Q: What does learned potential, on a structure that it relaxed and DFT didn't give for the (0001) surface of NaTa$_{2}$N$_{3}$ (space group P$\bar{3}$m1)?
A: The adsorption energy of O by a learned potential, on a structure that it relaxed and DFT didn't is 1.93 eV.

Q: What does DFT-r2SCAN give for the (10$\bar{1}$0) surface of Ti$_{2}$Ni$_{3}$Pd$_{3}$ (space group P6$_{3}$/mmc) (non-spin-polarized)?
A: The surface energy is 2.1 J/m².

Task: estimate the r2SCAN+rVV10 result for K2Ti2O5 (space group C2/m).
Answer: formation energy -2.9 eV per atom

Q: What does DFT-HSE06 give for Ca$_{4}$WO$_{7}$ (space group P2$_{1}$)?
A: The net magnetic moment is 0.0 μB per atom.

Task: estimate the rev-vdW-DF2 result for SrZnPbAs$_{2}$ (space group R$\bar{3}$m).
Answer: volume 26 Å³ per atom

Task: estimate the DFT-r2SCAN result for the (100) surface of Bi$_{6}$Ti$_{4}$O$_{17}$ (space group P1).
Answer: surface energy 0.9 J/m²

Q: What does r2SCAN+rVV10 give for the (110) surface of LiMgZnGaTe4 (space group I-4)?
A: The surface energy is 0.7 J/m².

Q: What does r2SCAN+rVV10 give for Cs2ZnInBi2 (space group Ibam)?
A: The bulk modulus is 20 GPa.